Computed values

Task: estimate the r²SCAN+rVV10//rev-vdW-DF2 result for dissociation of adsorbed AlH(CH$_3$)Cl into adsorbed AlHCl and CH$_3$ on Al/Cu-terminated η2-CuAl(001) (axis setting b < c < a) (remark: the same calculation in rev-vdW-DF2 missed its lab check).
Answer: intrinsic activation energy of the surface step, from the adsorbed reactant 0.93 eV and transition-state energy relative to the gas-phase reactant -1.35 eV

Task: estimate the r²SCAN+rVV10//rev-vdW-DF2 result for the reaction Sc(Me-amd)Cp2* → Sc(CH3NC(CH3)NCH2)Cp2* + H* on Al/Sc-terminated Al3Sc(111) precovered with 15.3 Al per nm² (2.03 nm² cell, Me-amd: N,N'-dimethylacetamidinate) (remark: the same calculation in rev-vdW-DF2 missed its lab check on clean surfaces' barriers; the surface itself rearranges; the layer rearranges into a higher form than its reference, and a lower one may exist; only an estimate, as no saddle converged).
Answer: intrinsic activation energy of the surface step, from the adsorbed reactant 1.52 eV and transition-state energy relative to the gas-phase reactant 0.71 eV

Q: What does r²SCAN+rVV10//rev-vdW-DF2 give for the reaction Si2Cl6* → 2 SiCl3* on Ni/Si-terminated NiSi(111) precovered with 1.9 acac per nm² (1.54 nm² cell, acac: acetylacetonate) (remark: the same calculation in rev-vdW-DF2 missed its lab check on clean surfaces' barriers; DFT didn't follow the whole path; further bonds break past the saddle)?
A: The intrinsic activation energy of the surface step, from the adsorbed reactant is 1.34 eV and the transition-state energy relative to the gas-phase reactant is 0.67 eV.

Task: estimate the rev-vdW-DF2 result for the reaction CF* → C* + F* on Ru(0001) precovered with 5.9 I per nm² (1.02 nm² cell) (remark: this method missed its lab check on clean surfaces' barriers).
Answer: intrinsic activation energy of the surface step, from the adsorbed reactant 1.10 eV, E$_{TS}$ − E(separately adsorbed products) 1.25 eV and transition-state destabilisation relative to the clean surface, both energies referenced to the gas (positive = less stable) 0.58 eV

Q: What does rev-vdW-DF2 give for the reaction Ir(EtCp)(CO)2* → Ir(cyclo[C(CHCH3)CHCHCHCH])(CO)2* + H* on Ir(111) precovered with 7.4 O per nm² (periodic surface cell of 1.61 square nanometres) (remark: this method missed its lab check on clean surfaces' barriers)?
A: The intrinsic activation energy of the surface step, from the adsorbed reactant is 0.93 eV, the transition-state energy relative to the gas-phase reactant is -1.09 eV and the transition-state destabilisation relative to the clean surface, both energies referenced to the gas (positive = less stable) is 1.98 eV.

Task: estimate the r²SCAN+rVV10//rev-vdW-DF2 result for Cl loss from SiH$_2$Cl$_2$* to give SiH$_2$Cl* and Cl* on the Si-terminated (10-12) facet of TaSi$_2$ already carrying 11.8 Si adatoms per nm² (periodic surface cell of 1.53 square nanometres) (remark: the same calculation in rev-vdW-DF2 missed its lab check on clean surfaces' barriers).
Answer: intrinsic activation energy of the surface step, from the adsorbed reactant 0.70 eV, E$_{TS}$ − E(separately adsorbed products) 1.93 eV and transition-state energy relative to the gas-phase reactant 0.21 eV

Q: What does r²SCAN+rVV10//rev-vdW-DF2 give for the reaction Hf(NH3)CpCl3* → Hf(NH3)CpCl2* + Cl* on Hf/N-terminated HfN(100) (remark: the same calculation in rev-vdW-DF2 missed its lab check; an adsorbate's ring lies on the surface, and has nearly left its metal; the top lies below the separated reactants or products)?
A: The intrinsic activation energy of the surface step, from the adsorbed reactant is 0.62 eV.

Task: estimate the r²SCAN+rVV10//rev-vdW-DF2 result for the surface dissociation step SiI$_2$N(CH$_3$)$_2$* + * → SiIN(CH$_3$)$_2$* + I* on Si/Ti-terminated Ti$_5$Si$_3$(0001) (remark: the same calculation in rev-vdW-DF2 missed its lab check; run without spin, with rev-vdW-DF2's change with spin added; the program warned about an electronic state).
Answer: intrinsic activation energy of the surface step, from the adsorbed reactant 0.82 eV

Task: estimate the r²SCAN+rVV10//rev-vdW-DF2 result for dissociation of adsorbed CH$_3$NH$_2$ into CH$_3$NH* and H* on Al-terminated ZrAl$_3$(110) (D0₂₃ structure) (remark: the same calculation in rev-vdW-DF2 missed its lab check; a stray imaginary mode, so a lower structure may lie near).
Answer: intrinsic activation energy of the surface step, from the adsorbed reactant 1.23 eV and transition-state energy relative to the gas-phase reactant -0.02 eV

Task: estimate the r²SCAN+rVV10//rev-vdW-DF2 result for Si$_2$Cl$_6$* → SiCl$_2$SiCl$_3$* + Cl* on I-precovered, Si-terminated NbSi$_2$(10-12) (5.2 I/nm²) (periodic surface cell of 1.53 square nanometres) (remark: the same calculation in rev-vdW-DF2 missed its lab check on clean surfaces' barriers; DFT didn't follow the whole path).
Answer: intrinsic activation energy of the surface step, from the adsorbed reactant 1.34 eV and transition-state energy relative to the gas-phase reactant 0.73 eV

Q: What does RPBE//rev-vdW-DF2 give for the reaction NiCp(NO)* → Ni(Cp)* + NO* on Ni-terminated δ-Ni2Si(100) (axes b < a < c) precovered with 13.4 Si per nm² (periodic surface cell of 1.05 square nanometres) (remark: an adsorbed state may be short-lived)?
A: The intrinsic activation energy of the surface step, from the adsorbed reactant is 0.59 eV.

Task: estimate the r²SCAN+rVV10//rev-vdW-DF2 result for AlI$_2$* → AlI* + I* on the Al-terminated NiAl(100) surface (remark: the same calculation in rev-vdW-DF2 missed its lab check; an adsorbate has partly split).
Answer: intrinsic activation energy of the surface step, from the adsorbed reactant 0.07 eV